Compound & Symmetry & System & Functional & Remark & Result \\
\hline
CCHCHCHC* → CHCHC* + CHC* step on the Al-terminated (110) facet of γ-TiAl & - & - & harmonic transition-state theory on RPBE//rev-vdW-DF2 & a much lower path may exist & base-10 logarithm of the forward reaction rate constant in s⁻¹ at 200 °C -3.2; base-10 logarithm of the forward reaction rate constant in s⁻¹ at 300 °C -0.5; base-10 logarithm of the forward reaction rate constant in s⁻¹ at 400 °C 1.4; common logarithm of the rate constant of the back reaction in s⁻¹ per site, at 300 °C and unit coverages 5.4 \\
an O vacancy near the interface of Al2O3 on Al0.25Ga0.75N(0001) & - & 1.1 Å into the amorphous Al2O3 from interface 1, the Ga face, (0001), of Al0.25Ga0.75N against Al2O3, at a site bonded to 2 Al + 1 Ga & DFT (r2SCAN) & one site in one model; a lower structure may be missing; the same calculation in HSE06 missed its lab check & spacing of the (q/q−1) and (q+1/q) charge transition levels, U_eff = ε(q/q−1) − ε(q+1/q), at q = +1 0.08 eV \\
a-SiO2 with a surface OH coverage of 4.1 per nm² & - & reaction O-H* + TiI4 → O-TiI3* + HI, 1.45 nm² surface unit cell, gas-phase pressure of 10 Pa & transition-state theory on HSE06-D3(BJ)//r²SCAN+rVV10 & r2SCAN+rVV10 missed its lab check on sticking probabilities; a lower path may exist; one patch of a glass that a learned potential made; the slab has a lower form & activation energy for reaction out of the adsorbed state from the Arrhenius equation at 250 °C 0.35 eV; log10 of the rate constant from the adsorbed state in s⁻¹ at 250 °C 8.9; log10 of the rate constant of the reverse reaction in s⁻¹ at 250 °C 6.6; log10 of the reaction probability at 250 °C -0.2 \\
A-type lanthanum sesquioxide & - & fluorine substitutional on oxygen, most favourable atomic arrangement for each defect charge & hybrid DFT (HSE06) & unreliable, as a carrier is only weakly bound; its two charges lie on unlike sites or axes; not checked against measurements & CTL (+1/-1) referenced to the valence band edge, cell volume changed hydrostatically by -1.5% 5.062 eV; CTL (+1/-1) referenced to the valence band edge, cell volume changed hydrostatically by +1.5% 5.015 eV; (+1/-1) charge transition level above the VBM at -2% biaxial strain in the (001) plane 5.071 eV; (+1/-1) charge transition level above the VBM at +2% biaxial strain in the (001) plane 4.879 eV; ε(+1/-1) − E_VBM for the lowest-energy orientation under [100] uniaxial stress at -1% strain 5.011 eV; ε(+1/-1) − E_VBM for the lowest-energy orientation under [100] uniaxial stress at +1% strain 5.016 eV \\
reaction ScCl3* + AlI2* → AlClI2* + ScCl2* on the Al/Sc-terminated Al3Sc(111) surface & - & - & r²SCAN+rVV10//rev-vdW-DF2 & the same calculation in rev-vdW-DF2 missed its lab check; the barrier may be too low, as DFT didn't follow the whole path; the top lies below the separated reactants or products & activation energy E_a (reference: reactants adsorbed separately) 0.54 eV \\
the gas-phase dissociative ionization e⁻ + GaCl2(NSi2H6) → GaCl(NSi2H6)⁺ + Cl + 2 e⁻ & - & - & r²SCAN-D4//ωB97X-D3(BJ) & not checked against measurements & thermochemical onset at 0 K 11.63 eV \\
NiAs-type nickel bismuthide & #194 & - & TASK & not checked against measurements & product of bulk resistivity and electron mean free path for current along a, with constant mean free path 8.41 ×10⁻¹⁶ Ω m²; (ρ₀λ)_c, constant mean free path 10.5 ×10⁻¹⁶ Ω m²; ρλ averaged over directions at constant λ 9.01 ×10⁻¹⁶ Ω m² \\
isolated slab with 2 metal-atom layers built from bulk antipolar Pbca ZrO2 in the (211) orientation & - & Miller indices referred to a 10.1 × 5.3 × 5.1 Å cell, clean surface & one-shot HSE06 on r²SCAN+rVV10 orbitals and geometries & not checked against measurements & energy of the uncleaved crystal above the bulk monoclinic phase (space group P21/c) 54.5 meV per cation \\
Si-O bond breaking by HF2⁻(aq) in SiO2 modeled as a Si(OSiH3)(OH)2-OSiH3 cluster & - & 3 additional explicit H₂O, etchant at 1 mol L⁻¹, associative reaction path & ωB97M-V/SMD//B3LYP-D4 & this method missed its lab check & E_elec(RC) rel. to isolated reactants -58.2 kJ/mol; TS1 electronic energy relative to infinitely separated reactants (Si-F bond forming, H transferring) -27.5 kJ/mol; ΔE_elec of the first intermediate (adduct) vs. separated reactants -48.8 kJ/mol; electronic energy ΔE of intermediate 2 (adduct) referenced to the free reactants -39.8 kJ/mol; ΔE(TS3, Si–O cleavage) relative to isolated reactants -37.4 kJ/mol; ΔE_el(separated reactants → product complex) -61.8 kJ/mol \\
TiAl3 & I4/mmm & Pd migration by the vacancy mechanism, on Al's site, paired with a vacancy of Al, rich limits set by the pure elements or spontaneous vacancies, ignoring other compounds & optB86b-vdW on r²SCAN geometries & the same calculation in r2SCAN missed its lab check; diffusion in real samples may be far faster & activation energy for diffusion including vacancy formation in the titanium-rich limit 2.82 eV; activation energy for diffusion including vacancy formation in the aluminum-rich limit 3.36 eV \\
gas-phase dissociative ionization e⁻ + SnCl3(OEt) → SnCl2(OEt)⁺ + Cl + 2 e⁻ & - & - & PBE0-D3(BJ)//ωB97X-D3(BJ) & not checked against measurements & thermochemical onset at 0 K 11.72 eV \\
gaseous Ta(NtBu)(NEtMe)3 & - & name: (tert-butylimido)tris(ethylmethylamido)tantalum (TBTEMT) & B2GP-PLYP-D3(BJ)//ωB97X-D3(BJ) & not checked against measurements; the ion is at best metastable & adiabatic electron affinity E_ea -0.56 eV; vertical detachment energy of the anion 0.34 eV \\